Calculations on the (100) surface plane of YPtAu$_2$ intermetallic (I4/mmm, tetragonal) (6.1 Å thick layer) with r2SCAN meta-GGA yield a work function of 4.47 eV.
Calculations on the (100) surface plane of Rb$_4$GaI$_5$ (rubidium gallium iodide) (I4, tetragonal) (16.9 Å thick layer) with HSE06 hybrid DFT yield a calculated smallest direct gap of 3.960 eV.
Calculations on a substitutional Nb impurity in 2H-Ag (Nb doping level: 4.17%) with r²SCAN+rVV10 yield a density of states within about 0.4 eV of the Fermi level of 0.355 states/eV per atom.
With EAM (force field), we obtain for Fe$_3$Pt$_2$Pd$_2$Ni$_3$ intermetallic (P4mm, tetragonal) (remark: doubtful: it relaxed to a cell whose proportions differ from the given one's by over 8%) an elastic constant C44 of 97.35 GPa and a Poisson's ratio (Hill average) of 0.373.
With mBEEF, we obtain for a sheet of TaSe3 (P21/m) (1 layer) a density of states within about 0.2 eV of the Fermi level of 0.119 states/eV per atom.
With r2SCAN meta-GGA, we obtain for TiZr$_4$In intermetallic (P2/m, monoclinic) a lattice constant a of 4.406 Å, a lattice constant b of 4.384 Å, a lattice constant c of 7.134 Å, a density of 6.684 g/cm³, a mean distance to the nearest neighbour of 3.107 Å and a mean distance from Ti to its 12 nearest neighbours of 3.114 Å.
Calculations on Re1 S3 Se1 W1 (Cm, monoclinic) with r²SCAN+D3(BJ) yield a density of states within about 0.2 eV of the Fermi level of 0.449 states/eV per atom.
Calculations on a neutral Se antisite on the Mg site in MgCdZnSe$_3$ (magnesium cadmium zinc selenide) (Cm, monoclinic) (supercell size: 36 atoms) with r2SCAN meta-GGA yield a mean outward shift of the defect site's first shell of neighbours of 0.128 Å and a largest shift of a host atom of 0.247 Å.
Calculations on PdNi$_4$Cu$_4$ intermetallic (I4/mmm, tetragonal) with HISS yield a density of states within about 0.2 eV of the Fermi level of 0.238 states/eV per atom, a spin polarisation near the Fermi level of -17.49 % and a largest spin moment on one atom of 0.956 μB.
With optB88-vdW, we obtain for the (010) surface plane of IrPdSi$_2$ (iridium palladium silicide) (Pmc2$_1$, orthorhombic) (6.1 Å thick layer) (remark: doubtful: it includes the strain energy of another functional's geometry) a surface energy of 2.03 J/m2.
Calculations on Sc$_4$MnCrCo$_6$ intermetallic (C2/m, monoclinic) with DFT (PBEsol) yield a formation energy of -0.16 eV/atom.
Calculations on a (100)-oriented slab of Ba$_2$SrS$_3$ (barium strontium sulfide) (~11 Å thick ({110} of the parent cubic lattice)) with HISS yield an ionization energy of 4.58 eV.
With HSE06 hybrid DFT, we obtain for the (110) surface of HfCrRuAl (F-43m) (19.8 Å film) (remark: doubtful) a work function of 4.26 eV.
With rMS-RPBEl, we obtain for the (001) surface plane of ScHfAg intermetallic (Pnma, orthorhombic) (12.0 Å thick layer) (remark: doubtful: it includes the strain energy of another functional's geometry) a surface energy of 2.02 J/m2.
With HSE06 hybrid DFT, we obtain for the (010) surface of WMoSiGe3 (Cm) (4.9 Å film) a calculated band gap of 0.00 eV.
With DFT (PBEsol), we obtain for ZrCr$_6$Ge$_6$ (zirconium chromium germanide) (P6/mmm, hexagonal) an elastic constant C33 of 416.4 GPa, an elastic constant C44 of 105.7 GPa, a Poisson's ratio (Hill average) of 0.247, a longitudinal speed of sound in a polycrystal of 6.682 km/s, a transverse speed of sound in a polycrystal of 3.873 km/s and an elastic Debye temperature of 536.3 K.